First-principles data

formula	symmetry	case	theory	e²qQ/h for ¹⁷O [MHz]	spin density integrated over the atom's Voronoi cell [electrons]
monoclinic HfO2	P21/c	Lu on Hf's site next to Ti on Hf's site, charge +2, spin 3/2, about C1 symmetry, nucleus: O with 2 Hf at 2.17 to 2.19 Å, 1 Ti at 2.21 Å and 2 O at 2.47 to 2.48 Å, 2.47 Å from the atom with the most spin	r²SCAN on HSE06 geometries	-11.3	0.683